Task: estimate the r²SCAN+rVV10 result for a shorted capacitor of wurtzite ZnO (0001) between Ti-ended TiN(111) electrodes (8 cation planes thick, rock-salt TiN strained to fit the film, single domain) (remark: not checked against measurements; an interface reacted).
Answer: ε<sub>zz</sub> at the film center (relative to bulk at the same in-plane lattice) 0.2 %

Task: estimate the r²SCAN+rVV10 result for a shorted PbTiO<sub>3</sub>-based FeCAP (P4mm phase, (001) orientation) with Cu(001) electrodes (thickness 16 cation planes, terminated by TiO<sub>2</sub> at the lower and PbO at the upper interface, face-centered cubic copper strained to match the film, abrupt junctions, single domain, P spontaneously reversed to point to the top electrode) (remark: not checked against measurements; the electrode is strained by up to 8.7%).
Answer: ε<sub>zz</sub> at the film center (relative to bulk at the same in-plane lattice) -1.5 %

Task: estimate the r²SCAN+rVV10 result for (0001)-oriented wurtzite Zn<sub>0.67</sub>Mg<sub>0.33</sub>O between short-circuited aluminum-terminated CoAl(001) electrodes (8 cation layers, ordered alloy with the minority cation in zigzag chains, CsCl-structure CoAl electrodes strained to the film's in-plane lattice, single domain) (remark: not checked against measurements; an interface reacted).
Answer: ε<sub>zz</sub> at the film center (relative to bulk at the same in-plane lattice) 0.0 %